Compound; Space group; Case; Theory; Remark; Result
Mn4AuC2As; P-6m2; (11-20) surface, 5.9 Å film; r2SCAN; -; "average nearest-neighbor distance 2.105 Å; slab thickness between the outermost nuclei 5.396 Å; shortest interatomic contact 1.922 Å"
AlNbO₄ (010) surface; C2/c; thickness t = 15.1 Å; MACE-MPA-0 (machine-learned potential); -; surface energy σ 1.1 J/m²
Sn₃Si₂; Cm; point defect V_Si× (site 2 of 4), 30-site supercell; HSE06; -; electronic density of states near the Fermi level (within about 0.4 eV) 0.204 states/eV per atom
Y₄RuCu₂Zn; R3̄m; -; HSE06; -; electronic density of states near the Fermi level (within about 0.2 eV) 0.548 states/eV per atom
OsHBr₆; C2/m; -; LDA; -; net magnetic moment μ 0.0 μ_B/atom
Ti2Pt2In; P4/mbm; -; vdW-DF-C09; doubtful: it includes the strain energy of another functional's geometry; formation energy per atom -0.8 eV atom⁻¹
CaCu₂O₃; Pmmn; point defect In_Ca, 1 out of 8; r2SCAN+rVV10+SOC; doubtful: it includes the strain energy of another functional's geometry; substitution energy 3.1 eV
Ba₂Au₄AlGe₃; P4̄m2; point defect Al_Au× (site 3 of 3), 30-site supercell; r2SCAN; -; electronic density of states near the Fermi level (within about 0.4 eV) 0.420 states/eV per atom
Ta₂Pd₁₈InGa₃; I4/mmm; -; HSE03; doubtful: it includes the strain energy of another functional's geometry; alloy formation enthalpy from the I4/mmm parent compounds TaPd₉Ga₂ and TaPd₉In₂ 3.027 meV atom⁻¹
InGaSe₃; Cmc2₁; 2D form, thickness 1 layer; N12; doubtful: it includes the strain energy of another functional's geometry; formation energy per atom -0.5 eV atom⁻¹
Y₂ZrO₅; C2/c; point defect V_Zr×, 32-site supercell; r2SCAN+D3(BJ)-ATM; doubtful: the cell, or its vacuum, may be too small for this result; "theoretical maximum gap around the Fermi energy 3.069 eV; theoretical occupied-unoccupied gap 0.664 eV"
BaLaPd₂Ga₂ (112̄0) surface; P3̄m1; thickness t = 6.8 Å; HSE06; doubtful: it includes the strain energy of another functional's geometry; surface energy σ 0.8 J/m²
Na2TaVSe4; P-6m2; -; r2SCAN+D3(BJ)-ATM; doubtful: the gap is so narrow that the bands may be crossed or inverted; theoretical minimum vertical band gap 0.133 eV
L12 CrPt₃ (311) surface; -; thickness t = 7.0 Å; HISS; -; "electronic density of states near the Fermi level (within about 0.2 eV) 0.427 states/eV per atom; degree of spin polarisation around EF 6.56 %"
Sr₈AsP₅; I4̄; -; HSE06; -; formation energy per atom -1.1 eV atom⁻¹
Ba2PtNi; R3m; -; r2SCAN; -; "electronic density of states near the Fermi level (within about 0.4 eV) 0.751 states/eV per atom; degree of spin polarisation around EF -6.12 %; largest atomic spin magnetic moment 0.420 μ_B"
Pd₁₅CuIn₄; P4/mmm; point defect V_In× (site 2 of 2), vs. pure elements, 40 atoms/cell; PBEsol; -; defect formation energy 3.6 eV
Rb₂SiH₅F; I4mm; -; PET-MAD-S 1.6+D3(BJ) (machine-learned potential); -; formation energy per atom -0.8 eV atom⁻¹
BaYSe2F; P4/mmm; neutral O interstitial, 30-atom cell; LDA; -; "theoretical maximum gap around the Fermi energy 1.649 eV; theoretical occupied-unoccupied gap 1.649 eV"
Ni₅Sb₂; P1̄; point defect Au_Ni (site 3 of 4), 1 out of 20; HSE06; doubtful: the cells may differ in a second way, such as a distortion that only some of them made, so their differences needn't come from the stated change; electronic density of states near the Fermi level (within about 0.4 eV) 0.465 states/eV per atom
chalcopyrite CuGaS₂; -; point defect Re_Ga, 1 out of 8; r2SCAN; doubtful: two programs disagree under PBEsol; substitution energy 3.1 eV
rhombohedral Sb₂Te₃; R3̄m; point defect Ni_Sb, 1 out of 14; r2SCAN0; -; largest atomic spin magnetic moment 1.509 μ_B
CuInS₂; -; slab model of the (010) surface, ca. 8 Å thick, in the ordered crystal's own setting, outermost S sites occupied by Se; HISS; -; theoretical band gap Eg 2.2 eV
Pb₈Se₃Te₅; P4̄m2; point defect Teᵢ×, 32-site supercell; HSE06; -; "theoretical maximum gap around the Fermi energy 0.791 eV; theoretical occupied-unoccupied gap 0.791 eV"
SrPbHf₂O₆; Amm2; point defect Au_Pb, 1 out of 4; r2SCAN+rVV10; -; "total spin magnetic moment of the cell 1 μ_B; largest atomic spin magnetic moment 0.515 μ_B"
BeZn₂CdSeTe₃; Cm; -; PBEsol; -; formation energy per atom -0.4 eV atom⁻¹
Cd₇Se₂Te₅; R3m; point defect Au_Cd (site 4 of 7), 1 out of 21; AM05; doubtful: it includes the strain energy of another functional's geometry; substitution energy 2.2 eV
LaSc₂Ga₄ (001) surface; Immm; thickness t = 8.8 Å; SG4; doubtful: it includes the strain energy of another functional's geometry; surface energy σ 1.0 J/m²
WPt₂Ni (100) surface; I4/mmm; thickness t = 7.6 Å; LDA; -; electronic density of states near the Fermi level (within about 0.2 eV) 0.730 states/eV per atom
NaLaTi₂O₆; R3; point defect Ti_Na×, vs. pure elements, 40 atoms/cell; HSE06; doubtful: it includes the strain energy of another functional's geometry; defect formation energy 0.8 eV
MoAs₂ (010) surface; Cmc2₁; thickness t = 11.7 Å; r2SCAN; -; surface energy σ 1.0 J/m²
La3Pt2Zn4; C2/m; neutral O interstitial, 27-atom cell, from the pure elements; r2SCAN; -; defect formation energy -4.3 eV